First-principles data

| Crystal | Case | Functional | F–Si internuclear separation for the bond holding it to the surface before the recoil is applied [Å] | q(F) of the kicked atom (Bader partitioning, before recoil) [e] |
|---|---|---|---|---|
| initially bare Si(100), with buckled dimers (p(2×2)), then modified (added F: 10.2 per nm²) | recoil ejection of F from the surface, kick along the outward normal to the F atom, which has 1 F-Si bond to the surface and is outermost, 1.18 nm² cell at 0 K | DFT-r2SCAN | 1.60 | -0.83 |